Calculated properties

C14H12N2S4 (P-1) by rVV10 (remark: without LO-TO splitting) => highest Γ-point phonon frequency 3140 cm-1